crystal; symmetry; system; theory; result
tetragonal intermetallic Zr4FeRh; #97; -; r2SCAN; magnetic moment per atom 0.37 Bohr magnetons per atom
tetragonal InSn2Sb (indium tin antimonide); #122; -; r2SCAN+rVV10; "crystal density 5.59 g/cc; E_hull (compound itself excluded from the hull) 114 meV atom⁻¹; cohesive energy Ec 3.08 eV atom⁻¹; density of states at the Fermi level 0.01 per eV per atom"
orthorhombic Al2Te2Se; #44; -; HSE06; "calculated minimum direct band gap 2.79 eV; calculated band gap with SOC 2.70 eV"
Ca6Co3RuO12; R32; -; r2SCAN+U; "crystal density 4.72 g/cc; E_hull (compound itself excluded from the hull) 39 meV atom⁻¹"
CaB2C6; Cmmm; -; r2SCAN; incompressibility 138 GPa
NaRhPb2; Cmcm; (010) surface; r2SCAN; vacuum work function 3.08 eV
trigonal PbMg2F6 (lead magnesium fluoride); #162; -; r2SCAN; magnetic moment per atom 0.00 Bohr magnetons per atom
orthorhombic intermetallic Mn3Fe5; #25; -; r2SCAN; heat of formation 0.14 eV atom⁻¹
PtSiSb; Pbca; -; QSGW with the vertex; "bandgap Eg (QSGW + vertex) 0.25 eV; Eg^dir (QSGW + vertex) 0.44 eV"
trigonal intermetallic FeCoGa; #164; -; r2SCAN; calculated band gap 0.00 eV
rhombohedral V2Te3 (vanadium telluride); #167; -; r2SCAN+rVV10; heat of formation -0.55 eV atom⁻¹
NbMn2B4; Immm; -; r2SCAN; "crystal density 6.58 g/cc; E_hull (compound itself excluded from the hull) -9 meV atom⁻¹; cohesive energy Ec 5.98 eV atom⁻¹; density of states at the Fermi level 0.25 per eV per atom"